crystal, symmetry, system, functional, remark, result
Ge (Fd-3m) with Si on 1.85% of the Ge sites (8.1×10²⁰ cm⁻³), -, "periodic array of neutral dopants, at the undoped r2SCAN lattice", r²SCAN, not checked against measurements, calculated change in the band gap from the dopants' lattice strain alone 0.009 eV
H:Si(110) surface, -, "reaction SnCl2(g) + H* → SnHCl2* (insertion in a surface bond) at a surface Si atom, periodic cell with a 1.25 nm² cross section", rev-vdW-DF2//r2SCAN+rVV10, not checked against measurements, adsorption energy before reaction (negative if bound) -0.57 eV; reaction energy (from the separated reactants to the product) -0.26 eV
clean C54-TiSi₂(001), -, "C atom (in C3H9Pt; bonded to 3 H and Pt) of reacted Pt(MeCp)Me3 (split into C3H9Pt (on Si and Ti) and C6H7 (on Ti)), areal coverage of 0.64 per square nanometer", RPBE ΔSCF on r2SCAN+rVV10 geometries, "not checked against measurements; the thin slab distorts; the surface is metastable, as it has a lower form; other products may be lower", "core-level C 1s binding-energy shift (relative to C bonded to 3 H and Pt in gaseous Pt(MeCp)Me3, after adding the adsorbate-free surface's work function) -1.84 eV"
lead–bismuth neutral-atom pair in isolation, -, "lowest-energy state found, with respect to the isolated atoms", scalar-relativistic MP2, not checked against measurements, interaction energy (0.9 Å apart) 721.6 eV; interaction energy (1 Å apart) 456.4 eV; interaction energy (1.1 Å apart) 291.6 eV
amorphous phase of In-Ga-Zn-O with 1:1:4 cation stoichiometry, -, "Zn atom (bonded to 4 O; 3.30 Å from the defect) at interstitial H (charge +1; as a hydroxyl; nearest metals In at 2.5 Å, Zn at 2.5 Å, Zn at 2.5 Å, Zn at 2.7 Å and In at 2.8 Å)", r²SCAN, such values missed their lab check; a learned potential made the glass; includes a lasting rearrangement of the glass, quadrupole coupling C_Q of ⁶⁷Zn 27.0 MHz; field-gradient asymmetry η 0.34
ruthenium (Ru), P6₃/mmc, Hf_Ru, optB86b-vdW on r2SCAN geometries, not checked against measurements, solution energy (against bulk Hf) -0.63 eV
ZrCuSn, Pnma, "at the r2SCAN equilibrium geometry, lattice constants ordered b < a < c", LAK + Boltzmann transport with a constant mean free path, the same calculation in r2SCAN missed its lab check; so anisotropic that a polycrystal's value can lie far from the mean, apparent carrier density from the size of the mean Hall coefficient at 295 K 1.10 ×10²² cm⁻³; Hall mobility at 295 K per nm of mean free path 2.63 cm²/(V s)
amorphous SiO₂ surface with an OH density of 4.1 nm⁻², -, "inhibitor layer of octylphosphonic acid (bound by OctPO3H2 + OH* → PC8H18O3* + H2O), lateral cell area: 1.45 nm²", rev-vdW-DF2//r2SCAN+rVV10, r2SCAN+rVV10 missed its lab check on layers' densities and losses; one patch of a glass that a learned potential made; the slab has a lower form, reaction energy per added molecule (from 0 to 0.7 per nm²) -1.11 eV; reaction energy per added molecule (from 0.7 to 1.4 per nm²) -0.79 eV; reaction energy per added molecule (from 1.4 to 2.1 per nm²) -0.62 eV; reaction energy per added molecule (from 2.1 to 2.8 per nm²) -0.94 eV; reaction energy per added molecule (from 2.8 to 3.4 per nm²) -0.25 eV; reaction energy per added molecule (from 3.4 to 4.1 per nm²) -0.72 eV
"thermal ALD of NiSi on Ni/Si-terminated NiSi(111) from Ni(iPr-amd)2, then SiCl4, then H2", -, "doses: 10 Pa for 2 s then 100 Pa for 10 s then 100 Pa for 10 s, with 5 s purges, iPr-amd: N,N'-diisopropylacetamidinate", a mean-field microkinetic model on RPBE//rev-vdW-DF2 (worse than guessing on published processes), "this model missed its lab check; growth from the precursor alone may be false; the precursor already loosens a ligand as it lands; the model has no sink for the precursor's carbon, so any that stays limits growth; no growth of NiSi; that may be false, as this functional puts deposition too far uphill", net Ni growth per cycle (100 °C) 0.00 atoms/nm²; net Si growth per cycle (100 °C) 0.00 atoms/nm²; net Ni growth per cycle (200 °C) 0.00 atoms/nm²; net Si growth per cycle (200 °C) 0.00 atoms/nm²; net Ni growth per cycle (300 °C) 0.00 atoms/nm²; net Si growth per cycle (300 °C) 0.00 atoms/nm²
tungsten (W), Im-3m, "step edge parallel to [001] between (110) terraces, no reconstruction, monolayer-high, from the (320) vicinal surface with 11.2 Å wide terraces", RPBE on rescaled PBEsol geometries, such dipoles came out smaller than the few measured ones, step dipole moment per period (positive if it lowers the work function) 0.300 D
the reaction cyclo[CCCHCHCH]* → CHCHCHCC* on Ni-terminated δ-Ni2Si(100) (axes b < a < c), -, -, rev-vdW-DF2, -, C-C distance in the transition state (breaking bond) 2.10 Å; magnitude of the transition state's imaginary frequency (rigid slab) 277 cm-1; net Bader charge on the adsorbate in the transition state -1.74 e; zero-point correction to the forward barrier -0.07 eV
low-density amorphous InGaZnO₄ (5.24 g/cm³), -, "Ga atom (bonded to 4 O; 3.13 Å from the defect) at an O vacancy (charge 0; the missing O was bonded to 2 In and 1 Ga; nearest metals In at 2.4 Å, In at 2.5 Å, Ga at 3.1 Å, Ga at 3.4 Å and In at 3.5 Å)", LAK on r2SCAN geometries, "such values missed their lab check; a learned potential made the glass; the sign means little, as η is near 1", quadrupole coupling C_Q of ⁷¹Ga -14.6 MHz
LiRh₂Si₂, P4/mbm, crystal structure from r2SCAN, GGA-PBEsol, -, ballistic conductance per area (across the (001) plane) 0.439 ×10¹⁵ S/m²; ballistic conductance per area (across the (100) plane) 0.403 ×10¹⁵ S/m²; ballistic conductance per area (across the (110) plane) 0.395 ×10¹⁵ S/m²; ballistic conductance per area (across the (101) plane) 0.427 ×10¹⁵ S/m²; ballistic conductance per area (across the (111) plane) 0.415 ×10¹⁵ S/m²
niobium nitride (NbN), P-6m2, "Al diffusion via vacancies, on the Nb sublattice, in a pair with one Nb vacancy", HSE06 on r2SCAN geometries, not checked against measurements; a hybrid on so coarse a k-mesh is unreliable in a metal; activation energies built on it missed their lab check, migration barrier (within the (001) plane) 2.61 eV
adsorbate-free (111) surface of CoSi₂ with Si/Co/Si as its top three atomic layers, -, "surface Si atom (bonded to 3 Co and 3 Si, and to N of the adsorbate; 0.1 Å below the adsorbate-free surface's top heavy atom) beside intact adsorbed aniline, areal coverage of 0.91 per square nanometer", r2SCAN ΔSCF on r2SCAN+rVV10 geometries, "its lab check passed, but had no case like this", "core-level Si 2p3/2 binding energy (from the Fermi level, calibrated to one measured line) 99.49 eV; core-level Si 2p3/2 binding-energy shift (relative to the substrate's own line) 0.10 eV; initial-state part of the Si 2p3/2 shift (relative to the substrate's own line) 0.15 eV; final-state (screening) part of the Si 2p3/2 shift (relative to the substrate's own line) -0.05 eV"
vacant O site in amorphous In–Ga–Zn oxide (In:Ga:Zn = 3:1:1), -, S3 (168-atom structural model), HSE06 (relaxed in HSE06) + transition-state theory with r2SCAN prefactors, a learned potential made the glass; not checked against measurements; the highest saddle's energy is only estimated, "activation energy of the defect's diffusivity (charge +2, 100 to 400 °C) 1.35 eV; log10 of the diffusivity's Arrhenius prefactor in cm²/s (charge +2, 100 to 400 °C) -1.3"
180° domain wall on the (10-10) plane in wurtzite Zn₀.₈₃₃Cd₀.₁₆₇O, -, "IDB* zigzag wall, one random alloy configuration, 216-site supercell", HSE06 on r2SCAN+rVV10 geometries, not checked against measurements, "wall energy 128 mJ/m²; mean barrier for the wall to move one step, held flat 233 mJ/m²"
"hydroxylated anatase-phase TiO₂ (001), terminal OH site density 4.7 per nm²", -, "reaction O-H* + HfCl4 → O-HfCl3* + HCl (first ligand exchange), 1.28 nm² slab cell", r2SCAN+rVV10, -, zero-point correction to the activation barrier (from the adsorbed state) -0.13 eV; zero-point correction to the transition-state energy (relative to the separated reactants) -0.07 eV; zero-point correction to the adsorption energy before reaction 0.07 eV; zero-point correction to the reaction energy (from the separated reactants to the separated products) -0.08 eV
zinc-blende silicon carbide, -, "Cᵢ, 3C polytype, charge +1, spin 1/2, about D2 symmetry, nucleus: Si with 4 C at 1.86 to 1.89 Å, 4.4 Å from the atom with the most spin, mean of 4 alike", HSE, -, net spin on the atom (in its Voronoi cell) 0.010 electrons; net s spin on the atom (in its PAW sphere) 0.002 electrons; net p spin on the atom (in its PAW sphere) 0.004 electrons; net d spin on the atom (in its PAW sphere) 0.001 electrons
solution-phase equilibrium [Cu(OH)₃(H₂O)]⁻ ⇄ [Cu(OH)₄]²⁻ + H⁺ (solvent: water), -, -, PBE0-D3(BJ)/SMD//B3LYP-D4 with no outer waters and a literature proton hydration energy, the same calculation in ωB97M-V/SMD missed its lab check; the method's mean absolute error on like measurements is 4.1 log units, pKa at 25 °C 18.1
"decomposition HN(CH₃)₂* → N(CH₃)₂* + H* over Si-terminated PtSi(011), indexed with b < a < c", -, -, RPBE//rev-vdW-DF2, -, activation barrier from the adsorbed reactant 0.91 eV; energy of the transition state relative to the gas-phase reactant 0.03 eV
F on O's site in amorphous In-Zn oxide (In:Zn = 2:1), -, -, HSE, a learned potential made the glass; not checked against measurements; the sites that gave a value needn't be typical, "standard deviation over sites of the reaction energy of filling the O vacancy (from ½F2, charge 0 when empty and +1 when filled, Fermi level at the conduction band minimum) 0.59 eV"
second transition state in the aqueous cleavage of the Hf-O bond of Hf(OH)3-OZr(OH)3 (a cluster model of doped or mixed HfO2) by HF2⁻, -, "3 further explicit waters, etchant at 1 mol/L, a path on which the metal first binds the new group; at this point: Hf-F forms and H transfer", ωB97M-V/SMD//B3LYP-D4, -, Hf-O Wiberg bond order (bond to the leaving group) 0.87; intrinsic atomic orbital charge on the central Hf 1.79 e; intrinsic atomic orbital charge on the leaving O -0.85 e; Hf-F Wiberg bond order (forming bond) 0.05
sixth transition state in the aqueous cleavage of the Si-N bond of Si(NH2)3-NHSiH3 (a cluster model of silicon nitride) by HF with H3PO4, -, "3 further explicit waters, etchant at 1 mol/L, its parts already together, associative path; at this point: Si-N breaks", ωB97M-V/SMD//B3LYP-D4, -, Si-N Wiberg bond order (bond to the leaving group) 0.04; intrinsic atomic orbital charge on the central Si 1.87 e; intrinsic atomic orbital charge on the leaving N -1.03 e
monoclinic hafnium oxide, -, "Si_Hf–Nᵢ center, charge 0, spin 1/2, about C1 symmetry, nucleus: O with 1 Si at 1.85 Å and 3 Hf at 2.21 to 2.49 Å, 2.68 Å from the atom with the most spin", r2SCAN on HSE06 geometries, this charge is never the stable one; in a test radical the isotropic part was over 25% off the all-electron value, isotropic ¹⁷O hyperfine coupling a -5.41 MHz; axial ¹⁷O hyperfine coupling b (A∥ = a + 2b) -2.61 MHz
gas-phase dissociative ionization e⁻ + CuCp(py) → CuCp + pyridine⁺ + 2 e⁻, -, py: pyridine, ωB97M-V//ωB97X-D3(BJ), not checked against measurements, thermochemical threshold energy at 0 K 10.65 eV
S/RuAl(110) with 12.0 S atoms nm⁻² adsorbed on the originally clean surface, -, lateral cell area of 1.00 nm², r2SCAN+rVV10, "a rebuilt layer, which a real surface needn't reach; r2SCAN+rVV10's magnetism here may be an artefact", mean Bader charge (added S bonded to 2 Al) -1.47 e; mean S-Al bond length (added S bonded to 2 Al) 2.189 Å
"Hf₀.₅Zr₀.₅O₂ in the tetragonal P42/nmc structure with Sc replacing 12.5% of the cations, charge-balanced by vacancies on 3.12% of the O sites", -, "zero external stress, random alloy modelled by one Hf₁₄Zr₁₄Sc₄O₆₂ SQS", GGA-PBEsol, not checked against measurements, mean optical permittivity 5.31
amorphous phase of In-Ga-Zn-O with 2:3:1 cation stoichiometry, -, "Ga atom (bonded to 4 O; 3.56 Å from the defect) at interstitial H (charge -1; as H on metal; nearest metals Zn at 1.6 Å, Ga at 2.6 Å, Ga at 2.7 Å, Ga at 3.1 Å and Ga at 3.1 Å)", r²SCAN, "not checked against measurements; a learned potential made the glass; usually not the lowest form at this charge; without the cell's charged background, about 0.2 eV higher per unit of positive charge; with the core hole its sign may differ", initial-state Ga 1s binding-energy shift (relative to its element's mean in the defect-free film) 0.11 eV; initial-state Ga 1s binding-energy shift (relative to the same atom without the defect) -0.07 eV
product complex for the gas-phase ligand-exchange reaction MoCl₅ + AlH(CH₃)₂ → MoHCl₄ + Al(CH₃)₂Cl, -, 2S+1 = 2, PBE0-D3(BJ)//ωB97X-D3(BJ), not checked against measurements, enthalpy at 298 K relative to the separated reactants -196.2 kJ/mol
AlH2(dmap) adsorbed on Al/Ni-terminated NiAl(110), -, dmap: 1-dimethylamino-2-propoxide, r2SCAN+rVV10//rev-vdW-DF2, the same calculation in rev-vdW-DF2 missed its lab check on binding energies, harmonic free energy of adsorption at 10 Pa (200 °C) -1.11 eV; harmonic free energy of adsorption at 10 Pa (300 °C) -0.82 eV; harmonic free energy of adsorption at 10 Pa (400 °C) -0.54 eV
amorphous gallium zinc oxide with an atomic Ga:Zn ratio of 1:1, -, "H atom (of a hydroxyl; nearest O at 0.976 and 2.13 Å; its O has Ga at 1.90 Å (which has 3 O), Ga at 2.02 Å (5 O)) at an O vacancy holding two H (charge +2; as one H on metal and a hydroxyl; the missing O was bonded to 2 Ga and 2 Zn; nearest metals Ga at 1.8 Å, Zn at 2.6 Å, Zn at 2.9 Å, Ga at 3.0 Å and Zn at 3.1 Å)", HSE06 on r2SCAN geometries, "such values missed their lab check, which had only other elements; a learned potential made the glass", quadrupole coupling C_Q of ²H 0.267 MHz; field-gradient asymmetry η 0.11